Na3Fe(SO4)3 [R-3] by hybrid DFT (HSE06) → calculated energy gap 3.5 eV